Computed values

HfSc2Zn3 [P4/mmm] / HSEsol / D(E) averaged from about 0.2 eV below to about 0.2 eV above EF 0.517 states/eV per atom